formula & space group & system & method & remark & result \\
\hline
MnS & No. 166 & sulfur-site antimony, on 1 of 14 sublattice sites & RPBE & doubtful & total magnetic moment per cell 0.002 μB; highest spin magnetic moment among all atomic sites 4.069 μB \\
rutile MgF2 & P42/mnm & O substituting for F, 1 in 16 & r²SCAN & - & total magnetic moment per cell 1 μB; highest spin magnetic moment among all atomic sites 0.804 μB \\
CaS & No. 166 & sulfur-site arsenic, (111)-oriented, in-plane biaxial strain of +1.2%, 1 of 16 sites doped & GGA-PBE & - & total magnetic moment per cell 0.996 μB; highest spin magnetic moment among all atomic sites 0.305 μB \\
Sc2GaAlO6 & R3 & neutral Al interstitial, 40-atom cell & GGA-PBE & - & total magnetic moment per cell 1 μB; highest spin magnetic moment among all atomic sites 0.259 μB \\
Pd5Ni & P-3m1 & Li substituting for Pd (site 1 of 3), 1 in 20 & GGA-PBE & doubtful & total magnetic moment per cell 8.958 μB \\
Mg4TiSiO8 & P3m1 & F substituting for O (site 1 of 4), 12.5% F & GGA-PBE & - & total magnetic moment per cell 0.987 μB; highest spin magnetic moment among all atomic sites 0.746 μB \\
tetragonal CsPb2Br5 & - & cesium-site barium, on 1 of 4 sublattice sites & DFT-LDA & doubtful: the moment doesn't fit the electron count, so bands are partly filled on this k-mesh & total magnetic moment per cell 0.513 μB; highest spin magnetic moment among all atomic sites 0.073 μB \\
Sb6SeTe8 & No. 1 & neutral antimony vacancy (site 6 of 6), 30-atom supercell & PBE+D3(BJ) & doubtful: the moment doesn't fit the electron count, so bands are partly filled on this k-mesh & total magnetic moment per cell 0.613 μB; highest spin magnetic moment among all atomic sites 0.155 μB \\
α-quartz SiO2 & P3121 & B substituting for Si, 1 in 9 & DFT-LDA & - & total magnetic moment per cell 1 μB; highest spin magnetic moment among all atomic sites 0.258 μB \\
Ge3Si3N8 & No. 146 & nitrogen-site carbon (next to 3 Ge), on 1 of 16 sublattice sites & GGA-PBE & - & total magnetic moment per cell 1 μB; highest spin magnetic moment among all atomic sites 0.802 μB \\
InGaO3 & No. 155 & oxygen-site nitrogen (next to 2 Ga), on 1 of 24 sublattice sites & PBE+D4 & - & total magnetic moment per cell 1 μB; highest spin magnetic moment among all atomic sites 0.506 μB \\
Rb3As5O9 & No. 157 & arsenic-site silicon (site 1 of 2), on 1 of 10 sublattice sites & r²SCAN & - & total magnetic moment per cell 1 μB; highest spin magnetic moment among all atomic sites 0.086 μB \\
Y3C2I & P-3m1 & neutral C vacancy, 24-atom cell & PBE0 & doubtful & total magnetic moment per cell 0.500 μB; highest spin magnetic moment among all atomic sites 0.052 μB \\
Ga4Al2N3P3 & P3m1 & neutral P-on-Ga antisite (site 2 of 4), 36-atom cell & revTPSS & doubtful & total magnetic moment per cell 0.107 μB; highest spin magnetic moment among all atomic sites 0.021 μB \\
Al7P2As5 & No. 160 & aluminum-site magnesium (site 7 of 7), on 1 of 28 sublattice sites & r²SCAN & doubtful: the moment doesn't fit the electron count, so bands are partly filled on this k-mesh & total magnetic moment per cell 0.556 μB; highest spin magnetic moment among all atomic sites 0.071 μB \\
Cs2SiSe3 & C2/m & Al substituting for Si, 25% Al & GGA-PBEsol & doubtful: the moment doesn't fit the electron count, so bands are partly filled on this k-mesh & total magnetic moment per cell 0.755 μB; highest spin magnetic moment among all atomic sites 0.098 μB \\
HgZnS2 & No. 156 & mercury-site aluminum (site 2 of 3), on 1 of 9 sublattice sites & DFT-LDA & doubtful & total magnetic moment per cell 0.000 μB; highest spin magnetic moment among all atomic sites 0.000 μB \\
AlBN2 & No. 115 & neutral nitrogen vacancy, 32-atom supercell & SCAN & - & total magnetic moment per cell 1 μB; highest spin magnetic moment among all atomic sites 0.148 μB \\
GaAl3Sb2As2 & Amm2 & neutral Sb interstitial, 32-atom cell & GGA-PBE & doubtful & total magnetic moment per cell 0.000 μB; highest spin magnetic moment among all atomic sites 0.000 μB \\
GeSiO4 & Cmmm & neutral Ge vacancy, under +2% of biaxial strain in the (001) plane ({001} on the underlying tetragonal axes), 24-atom cell & GGA-PBEsol & doubtful: the moment doesn't fit the electron count, so bands are partly filled on this k-mesh & total magnetic moment per cell 3.097 μB; highest spin magnetic moment among all atomic sites 0.476 μB \\
Mg2CdZnS4 & No. 160 & sulfur-site phosphorus (next to 1 Mg and 3 Zn), on 1 of 16 sublattice sites & GGA-PBEsol & doubtful & total magnetic moment per cell 1.002 μB; highest spin magnetic moment among all atomic sites 0.250 μB \\
SrHBr & No. 129 & neutral bromine self-interstitial, 24-atom supercell & GGA-PBEsol & doubtful: a label or description may not fit the structure that was computed & total magnetic moment per cell 0.999 μB; highest spin magnetic moment among all atomic sites 0.074 μB \\
In2GaP2Sb & No. 156 & neutral indium vacancy (next to 1 P and 3 Sb), 24-atom supercell & PBEsol+D3(BJ) & doubtful & total magnetic moment per cell 0.991 μB \\
WSeTe & - & neutral W-on-Te antisite in a sheet, 36-atom cell & GGA-PBE & - & total magnetic moment per cell 1.96 μB; highest spin magnetic moment among all atomic sites 0.860 μB \\